Computed values

## ZnSc8Hf6N15 (C2/m), (10-2) surface
DFT-r2SCAN results
electron work function: 2.0 eV